When monoclinic Sc₅In₂N₇ (space group C2/m) (ordering with C2/m symmetry, 33% of pairs unlike) is calculated with PET-OMAD-S (machine-learned potential), the ΔE relative to the C2/m ordered structure (38% unlike pairs) is 2.366 meV atom⁻¹.

We ran HSE06 on trigonal MgHg₅Te₆ (space group P3m1) (remark: doubtful: it includes the strain energy of another functional's geometry) and found that its ΔHf is -0.4 eV per atom.

We ran HSE06 on orthorhombic Ga₄N₂PSb (space group Amm2) (remark: doubtful: it includes the strain energy of another functional's geometry) and found that its ΔHf is 0.0 eV per atom.

When ScPd2 (space group Fd-3m) is calculated with PBEsol, the isotropic aggregate VP is 5.235 km/s, the shear sound speed (polycrystalline) is 2.643 km/s and the Debye characteristic temperature from elastic data is 344.6 K.